## (100)-oriented Au1 I6 Tl1 surface in C2/m, monoclinic, 14.4 Å thin film
r2SCAN results
ionization potential: 6.0 eV